A neutral Pd-on-Cu antisite (site 6 of 7) in Pd3Cu13 in Amm2 (32-atom cell, Pd-rich) was studied in DFT (LDA) (remark: doubtful: it includes the strain energy of another functional's geometry), where its ΔEf equals -0.30 eV.
Neutral Vac_Pt (next to 4 Pt, 4 Ta and 4 Zn) in TaPt4Zn3 in P4/mmm (32 atoms per supercell, pure elements as reference) was studied in OFR2 (remark: doubtful: it includes the strain energy of another functional's geometry), where its ΔEf equals 2.58 eV.
Within r2SCAN+D3(BJ)-ATM, neutral Vac_C (next to 6 Hf) in Hf5TaC2 in P3m1 (32 atoms per supercell, pure elements as reference) is found to have a ΔEf of 2.63 eV.
Within r2SCAN+D3(BJ), neutral Vac_S (site 3 of 10) in NbW4S10 in Cm (30 atoms per supercell, pure elements as reference) is found to have a ΔEf of 3.49 eV.
Within DFT-PBEsol, a neutral Sc vacancy (site 1 of 3) in Sc5GaN6 in Pmmm (48-atom cell, from the pure elements) is found to have a ΔEf of 9.21 eV.
A neutral Sc vacancy in ScZnVO4 in Imma (28-atom cell, from the pure elements) was studied in DFT (r2SCAN), where its ΔEf equals 6.55 eV.
A neutral Ga vacancy (site 3 of 8) in Ga8PAs6Sb in Pm (32-atom cell, from the pure elements) was studied in SCAN+rVV10 (remark: doubtful: it includes the strain energy of another functional's geometry), where its ΔEf equals 3.22 eV.
Within r2SCAN+D3(BJ)-ATM, neutral C_B in RbBC4N4 in I41/a (40 atoms per supercell, pure elements as reference) is found to have a ΔEf of 5.26 eV.
Within DFT (r2SCAN), neutral Vac_Rb (6-fold site) in Rb4PbBr6 in R-3c (44 atoms per supercell, pure elements as reference) is found to have a ΔEf of 4.43 eV.
Neutral Vac_W in WPt2Ni2 in C2/m (30 atoms per supercell, pure elements as reference) was studied in DFT (LDA) (remark: doubtful: it includes the strain energy of another functional's geometry), where its ΔEf equals 3.99 eV.
Neutral Vac_Ti in TiIrGe in P-62c (36 atoms per supercell, pure elements as reference) was studied in DFT-PBEsol, where its ΔEf equals 3.32 eV.
Within PET-OMat-S (machine-learned potential), a neutral Ti-on-Si antisite in TiRuSi in Pnma (24-atom cell, from the pure elements) is found to have a ΔEf of 2.00 eV.
Within PET-OMat-S (machine-learned potential), neutral Vac_In (site 5 of 5) in In8N3As5 in Pmm2 (32 atoms per supercell, pure elements as reference) is found to have a ΔEf of 2.55 eV.
Within DFT (r2SCAN), a neutral Sn-on-Ge antisite (site 5 of 6) in Sn5Ge6Si5 in P1 (32-atom cell, from the pure elements) is found to have a ΔEf of 0.03 eV.
Neutral F_i in ordered PbSe0.5Te0.5 in Pmmn (32 atoms per supercell, pure elements as reference) was studied in vdW-DF3-opt1 (remark: doubtful: it includes the strain energy of another functional's geometry), where its ΔEf equals -2.22 eV.
A neutral N vacancy (next to 1 In and 5 Sc) in YSc4InN6 in Pm (24-atom cell, from the pure elements) was studied in hybrid DFT (HSE06) (remark: doubtful: it includes the strain energy of another functional's geometry), where its ΔEf equals 3.30 eV.
Within DFT (r2SCAN), neutral Vac_Cr in MgCrGaS4 in Imma (28 atoms per supercell, pure elements as reference) (remark: doubtful) is found to have a ΔEf of 6.27 eV.
Within optB88-vdW, neutral C_i in PtCu3Zn4 in Pmma (32 atoms per supercell, pure elements as reference) (remark: doubtful: it includes the strain energy of another functional's geometry) is found to have a ΔEf of 3.14 eV.
Within DFT (r2SCAN), neutral Vac_Ga (12-fold site) in SrZn3Ga9 in P-1 (26 atoms per supercell, pure elements as reference) (remark: doubtful: a label or description may not fit the structure that was computed) is found to have a ΔEf of 0.04 eV.
Within hybrid DFT (HSE06), neutral Vac_In (10-fold site) in Au3In4 in C2/m (in the gold-rich limit, using a cell of 28 atoms) (remark: doubtful: it includes the strain energy of another functional's geometry) is found to have a ΔEf of 0.56 eV.
Within DFT (LDA), neutral Vac_Al in a sheet of AlOCl (24 atoms per supercell, pure elements as reference) (remark: doubtful: it includes the strain energy of another functional's geometry) is found to have a ΔEf of 10.62 eV.
Neutral Vac_As in CsZn4P2As in P4/mmm (32 atoms per supercell, pure elements as reference) was studied in r2SCAN+D3(BJ) (remark: doubtful), where its ΔEf equals 2.14 eV.
Within LAK, neutral C_i in SrPtGa in P-6m2 (24 atoms per supercell, pure elements as reference) (remark: doubtful: it includes the strain energy of another functional's geometry) is found to have a ΔEf of 2.68 eV.
Neutral Vac_F (site 1 of 3) in Rb3RhF6 in P-1 (30 atoms per supercell, pure elements as reference) was studied in GAM (remark: doubtful: it includes the strain energy of another functional's geometry), where its ΔEf equals 3.82 eV.